Task: estimate the DFT (r2SCAN) result for interstitial H in amorphous In-Ga-Zn oxide (In:Ga:Zn = 2:2:1) (charge -1, as a hydroxyl whose O is bonded to Zn at 2.10 Å, In at 2.23 Å, Ga at 2.30 Å, with the next O 2.11 Å from H) (remark: a learned potential made the glass; this method's wavenumbers just missed their lab check).
Answer: harmonic O-H stretching frequency 3663 cm⁻¹, d(O–H) 0.970 Å and QTAIM charge of H 0.58 e

Q: What does DFT (r2SCAN) give for H interstitial in an amorphous Ga-Zn mixed oxide (Ga:Zn = 1:5 by moles of metal) (charge +1, as a hydroxyl whose O is bonded to Zn at 2.02 Å, Zn at 2.06 Å, Zn at 2.06 Å, with the next O 2.21 Å from H) (remark: a learned potential made the glass; this method's wavenumbers just missed their lab check)?
A: The harmonic O-H stretching frequency is 3567 cm⁻¹, the d(O–H) is 0.975 Å and the QTAIM charge of H is 0.58 e.

Task: estimate the DFT (r2SCAN) result for interstitial H in amorphous In-Ga-Zn oxide (In:Ga:Zn = 1:3:6) (charge +1, as a hydroxyl whose O is bonded to Zn at 2.01 Å, Zn at 2.01 Å, Ga at 2.03 Å, with the next O 1.64 Å from H) (remark: a learned potential made the glass; this method's wavenumbers just missed their lab check).
Answer: harmonic O-H stretching frequency 3081 cm⁻¹, d(O–H) 0.997 Å and QTAIM charge of H 0.62 e

Q: What does DFT (r2SCAN) give for H interstitial in an amorphous Ga-Zn mixed oxide (Ga:Zn = 1:2 by moles of metal) (charge -1, as a hydroxyl whose O is bonded to Zn at 2.00 Å, Zn at 2.03 Å, Zn at 2.05 Å, with the next O 1.71 Å from H) (remark: a learned potential made the glass; this method's wavenumbers just missed their lab check)?
A: The harmonic O-H stretching frequency is 3049 cm⁻¹, the d(O–H) is 0.998 Å and the QTAIM charge of H is 0.62 e.

Q: What does DFT (r2SCAN) give for H at an interstitial site in a-InGaZnO₄ (charge -1, as a hydroxyl whose O is bonded to Ga at 1.96 Å, Zn at 2.16 Å, Ga at 2.17 Å, with the next O 1.71 Å from H) (remark: a learned potential made the glass; this method's wavenumbers just missed their lab check)?
A: The harmonic O-H stretching frequency is 3348 cm⁻¹, the d(O–H) is 0.984 Å and the QTAIM charge of H is 0.60 e.

Task: estimate the DFT (r2SCAN) result for interstitial H in amorphous In-Zn oxide (In:Zn = 1:2) (charge -1, as a hydroxyl whose O is bonded to Zn at 2.01 Å, Zn at 2.12 Å, Zn at 2.18 Å, with the next O 1.76 Å from H) (remark: a learned potential made the glass; this method's wavenumbers just missed their lab check).
Answer: harmonic O-H stretching frequency 3345 cm⁻¹, d(O–H) 0.983 Å and QTAIM charge of H 0.59 e

Q: What does DFT (r2SCAN) give for interstitial H in amorphous Ga-Zn oxide (Ga:Zn = 5:1) (charge -1, as a hydroxyl whose O is bonded to Ga at 1.90 Å, Ga at 2.01 Å, with the next O 1.61 Å from H) (remark: a learned potential made the glass; this method's wavenumbers just missed their lab check)?
A: The harmonic O-H stretching frequency is 2989 cm⁻¹, the d(O–H) is 1.001 Å and the QTAIM charge of H is 0.63 e.

Task: estimate the DFT (r2SCAN) result for hydrogen interstitial defect in amorphous In-Ga-Zn oxide of metal composition In:Ga:Zn = 1:3:2 (charge -1, as a hydroxyl whose O is bonded to Zn at 1.96 Å, Zn at 2.03 Å, In at 2.56 Å, with the next O 2.16 Å from H) (remark: a learned potential made the glass; this method's wavenumbers just missed their lab check).
Answer: harmonic O-H stretching frequency 3560 cm⁻¹, d(O–H) 0.974 Å and QTAIM charge of H 0.57 e

Q: What does DFT (r2SCAN) give for hydrogen interstitial defect in amorphous In-Ga-Zn oxide of metal composition In:Ga:Zn = 4:1:1 (charge +1, as a hydroxyl whose O is bonded to In at 2.13 Å, In at 2.21 Å, with the next O 1.77 Å from H) (remark: a learned potential made the glass; this method's wavenumbers just missed their lab check)?
A: The harmonic O-H stretching frequency is 3264 cm⁻¹, the d(O–H) is 0.987 Å and the QTAIM charge of H is 0.61 e.

Task: estimate the DFT (r2SCAN) result for hydrogen interstitial defect in amorphous In-Ga-Zn oxide of metal composition In:Ga:Zn = 1:1:2 (charge -1, as a hydroxyl whose O is bonded to Zn at 2.03 Å, In at 2.16 Å, with the next O 2.29 Å from H) (remark: a learned potential made the glass; this method's wavenumbers just missed their lab check).
Answer: harmonic O-H stretching frequency 3742 cm⁻¹, d(O–H) 0.966 Å and QTAIM charge of H 0.56 e

Task: estimate the DFT (r2SCAN) result for interstitial H in amorphous In-Ga oxide (In:Ga = 1:5) (charge +1, as a hydroxyl whose O is bonded to Ga at 1.94 Å, Ga at 2.02 Å, with the next O 2.08 Å from H) (remark: a learned potential made the glass; this method's wavenumbers just missed their lab check).
Answer: harmonic O-H stretching frequency 3605 cm⁻¹, d(O–H) 0.974 Å and QTAIM charge of H 0.61 e

Q: What does DFT (r2SCAN) give for hydrogen interstitial defect in amorphous In-Ga-Zn oxide of metal composition In:Ga:Zn = 2:1:2 (charge +1, as a hydroxyl whose O is bonded to In at 2.08 Å, In at 2.15 Å, with the next O 1.74 Å from H) (remark: a learned potential made the glass; this method's wavenumbers just missed their lab check)?
A: The harmonic O-H stretching frequency is 3322 cm⁻¹, the d(O–H) is 0.985 Å and the QTAIM charge of H is 0.61 e.

Q: What does DFT (r2SCAN) give for hydrogen interstitial defect in amorphous In-Ga-Zn oxide of metal composition In:Ga:Zn = 1:1:4 (charge +1, as a hydroxyl whose O is bonded to Ga at 1.88 Å, Zn at 2.05 Å, Zn at 2.24 Å, with the next O 1.62 Å from H) (remark: a learned potential made the glass; this method's wavenumbers just missed their lab check)?
A: The harmonic O-H stretching frequency is 2859 cm⁻¹, the d(O–H) is 1.010 Å and the QTAIM charge of H is 0.63 e.

Q: What does DFT (r2SCAN) give for H at an interstitial site in a-In₂O₃ (charge +1, as a hydroxyl whose O is bonded to In at 2.22 Å, In at 2.30 Å, In at 2.44 Å, with the next O 2.5 Å from H) (remark: a learned potential made the glass; this method's wavenumbers just missed their lab check)?
A: The harmonic O-H stretching frequency is 3760 cm⁻¹, the d(O–H) is 0.966 Å and the QTAIM charge of H is 0.60 e.

Q: What does DFT (r2SCAN) give for H interstitial in an amorphous In-Ga mixed oxide (In:Ga = 2:1 by moles of metal) (charge +1, as a hydroxyl whose O is bonded to In at 2.03 Å, In at 2.17 Å, with the next O 2.3 Å from H) (remark: a learned potential made the glass; this method's wavenumbers just missed their lab check)?
A: The harmonic O-H stretching frequency is 3684 cm⁻¹, the d(O–H) is 0.969 Å and the QTAIM charge of H is 0.58 e.

Q: What does DFT (r2SCAN) give for interstitial H in amorphous In-Ga-Sn-Zn oxide (In:Ga:Sn:Zn = 2:1:1:2) (charge -1, as a hydroxyl whose O is bonded to Zn at 1.98 Å, In at 2.08 Å, with the next O 1.98 Å from H) (remark: a learned potential made the glass; this method's wavenumbers just missed their lab check)?
A: The harmonic O-H stretching frequency is 3464 cm⁻¹, the d(O–H) is 0.979 Å and the QTAIM charge of H is 0.61 e.